First-principles data

At the HISS level, the (110) NH4At surface (P-43m) (6.2 Å thick) shows an EA of 2.1 eV.

At the HISS level, the (001) surface of AgGaOS (P21/c) (14.6 Å film) shows an EA of 4.2 eV.

According to DFT-LDA, a 2D sheet of SbSeCl (P3m1) (thickness of 4 layers) (remark: doubtful) has an EA of 4.6 eV.

According to DFT (r2SCAN), the (11-20) ZnHgMg2S4 surface (P3m1) (4.0 Å thick) has an EA of 3.5 eV.

According to HISS+SOC, the (110) AgScFr2Cl6 surface (Fm-3m) (14.7 Å thick) has an EA of 2.8 eV.

At the hybrid DFT (HSE06) level, the (001) In2IrO6 surface (P42/mnm) (9.8 Å thick) shows an EA of 4.3 eV.

According to DFT (PBEsol), the (100) RbCl3 surface (P-1) (22.0 Å thick) has an EA of 4.5 eV.

According to DFT-LDA, the (010) Au2Rb2SeTe surface (Amm2) (3.5 Å thick) (remark: doubtful: the cells may differ in a second way, such as a distortion that only some of them made, so their differences needn't come from the stated change) has an EA of 2.8 eV.

At the HSE06+D3 level, a 2D sheet of TiHf2S2Se4 (C2/m) (thickness of 2 layers) shows an EA of 5.1 eV.

At the N12-SX level, a 2D sheet of PtOF2 shows an EA of 7.8 eV.

According to DFT (PBEsol), the (001) PtPdAs4 surface (P21/c) (6.0 Å thick) has an EA of 4.8 eV.

At the HISS level, the (11-20) surface of AlBAs2 (R3m) (7.3 Å film) shows an EA of 4.2 eV.

According to HISS+SOC, a 2D sheet of Ga6In2Se7S has an EA of 3.6 eV.

According to r2SCAN+rVV10, the (001) InCa3N3 surface (Cmcm) (5.0 Å thick) has an EA of 2.9 eV.

According to DFT (PBEsol), a V_Rh^0 center in a sheet of RhPoBr (cell size N_atoms = 36) has an EA of 4.6 eV.

At the vdW-DF2 level, the (11-20) surface of CdZn2S3 (R3m) (7.8 Å film) shows an EA of 4.4 eV.

At the vdW-DF-cx level, the (0001) hexagonal YH3O3 surface (8.7 Å thick) shows an EA of 1.2 eV.

According to hybrid DFT (HSE06), the (010) InSeO3F surface (P-1) (12.4 Å thick) has an EA of 3.8 eV.

According to r2SCAN+D3(BJ), a 2D sheet of Pt3SnS2Se6 (remark: doubtful) has an EA of 4.7 eV.

According to hybrid DFT (HSE06), the (010) Ba2GeO2S2 surface (P21/m) (9.2 Å thick) has an EA of 2.1 eV.

At the DFT (PBEsol) level, the (100) MgCs2Br4 surface (I4/mmm) (8.0 Å thick) shows an EA of 2.1 eV.

At the DFT (PBEsol) level, the (110) Na5Cl4Br surface (C2/m) (15.1 Å thick) shows an EA of 2.0 eV.

At the sX-LDA level, the (100) Zn2BeSSe2 surface (Imm2) (5.7 Å thick) shows an EA of 3.9 eV.

According to HSEsol, the (001) surface of Na4SnSe4 (P-421c) (10.9 Å film) has an EA of 3.7 eV.

According to DFT (r2SCAN), the (001) AuO surface (C2/c) (5.1 Å thick) has an EA of 6.0 eV.

According to hybrid DFT (HSE06), the (110) MoMg3N4 surface (C2/m) (11.2 Å thick) has an EA of 2.3 eV.

At the DFT-LDA level, the (010) GaZnNO surface (Pmc21) (11.2 Å thick) shows an EA of 5.0 eV.

At the DFT (PBEsol) level, a Lu_Sc center in a sheet of ScI3 (1 out of 8) shows an EA of 4.1 eV.

According to DFT (r2SCAN), the (100) HgSe surface (Pmn21) (7.9 Å thick) (remark: doubtful: a label or description may not fit the structure that was computed) has an EA of 4.6 eV.

According to DFT (PBEsol), the (110) surface of SnS2 (I-42d) (8.1 Å film) has an EA of 4.9 eV. Experiment gives SnS2 (P-3m1) an electron affinity of 4.24 eV.

According to DFT (PBEsol), the (001) HgCs2F4 surface (I4/mmm) (7.1 Å thick) has an EA of 2.6 eV.

At the DFT (r2SCAN) level, the (101) Ruddlesden-Popper Fe2Sr3O6 surface (7.5 Å thick) (remark: not the ground state) shows an EA of 3.0 eV.